DFT results

With PBE, we obtain for a neutral Zr vacancy in ZrTa2Si6 (C222) (36-atom cell, from the pure elements) an E_f of 3.92 eV. Calculations on a neutral Hg-on-S antisite (5-fold site) in HgCuBa2S4 (P4/mmm) (supercell size: 32 atoms) with r2SCAN (remark: doubtful) yield a density of states N(E) averaged over approximately E_F ± 0.4 eV of 0.137 states/eV per atom. With PBE, we obtain for a neutral Sc vacancy defect (site 2 of 2) in AlSc4N5 (R-3m) (supercell size: 40 atoms) a maximum local spin moment of 0.113 Bohr magnetons. With PBE0, we obtain for a neutral Si vacancy (site 1 of 3) in HfTiZr2Si4O16 (C2) (24-atom cell) (remark: doubtful) a calculated largest gap near E_F of 3.167 eV. Calculations on a GeSi3O8(001) slab (Immm) (thickness t = 9.2 Å) with HSE06@PBE yield a calculated band gap of 3.96 eV. With MS2, we obtain for As substituting for Si in tetragonal WSi2 (I4/mmm) (25% As) a density of states N(E) averaged over approximately E_F ± 0.4 eV of 0.267 states/eV per atom. Calculations on substitutional Zn on the Ga site in Al2GaScN4 (Pm) (site fraction 1/4) with LDA (remark: doubtful: it includes the strain energy of another functional's geometry) yield a ΔE_sub of 2.61 eV. With revPBE+D3, we obtain for a Sr2Ge(010) slab (Pnma) (thickness t = 5.1 Å) an ionisation energy of 0.25 eV. Calculations on InAlS3 (R3c) with WC yield an E_f of -0.89 eV per atom. With PBE+D3, we obtain for a free-standing 2D crystal of GaInSe2 (P3m1) (2L) (remark: doubtful) an ionisation energy of 5.84 eV. Calculations on a free-standing 2D crystal of GaInSSe (P3m1) (4L) with PBE+D3(BJ) yield a cleavage energy E_cl of 0.29 J/m^2. Calculations on a TiGeSi(100) slab (C2/c) (thickness t = 8.5 Å) with SevenNet-0 (machine-learned potential) yield a surface energy per unit area of 1.01 J/m^2. Calculations on a TiHfO4(100) slab (C2) (thickness t = 9.7 Å) with PBEsol yield an electron affinity χ of 4.67 eV. Calculations on a free-standing 2D crystal of Zr2S2SeTe (Pm) (thickness 1 layer) with LDA (remark: doubtful) yield a density of states N(E) averaged over approximately E_F ± 0.2 eV of 0.136 states/eV per atom. Calculations on Heusler TiAlRu2 (Fm-3m) with r2SCAN yield an a of 6.057 Å. Calculations on a free-standing 2D crystal of SnPbI4 (P2/m) (3L) with PBEsol+D3 yield an electron affinity χ of 3.95 eV.